Computed values

vdW-DF2 predicts that TlNbO4 in P2/c (fixed InNbO4 cell) has a conduction-band effective mass of 0.86 mₑ.
mBJ gives n-decane (C10H22) (0.5 GPa) a conduction-band effective mass of 1.08 mₑ.